First-principles data

| Compound | System | Functional | Remark | Isotropic ¹¹⁹Sn hyperfine coupling a [MHz] | Axial ¹¹⁹Sn hyperfine coupling b (A∥ = a + 2b) [MHz] |
|---|---|---|---|---|---|
| cassiterite (stannic oxide) | Sn vacancy (V_Sn), charge -1, spin 1/2, about C1 symmetry, nucleus: Sn with 6 O at 1.95 to 2.10 Å, 4.43 Å from the atom with the most spin | DD-PBE0 on HSE06 geometries | the state is in doubt; the isotropic part lacks core polarization | 14.7 | -0.30 |